Calculations on H2O adsorbed on a full inhibitor layer of trimethoxy(phenyl)silane (bound by SiPh(OMe)3 + H* → SiC8H11O2* + CH4O; 2.1 per nm²) on amorphous SiO2 with 4.1 OH per nm² (1.45 nm² cell) with r2SCAN+rVV10 (remark: one patch of a glass that a learned potential made; the slab has a lower form) yield a change in the cell's dipole moment on adsorption (positive if its positive end points outward) of 0.08 e Å, a zero-point correction to the adsorption energy of 0.12 eV and a harmonic entropy of adsorption (250 °C, 1 bar) of -153 J/(mol K).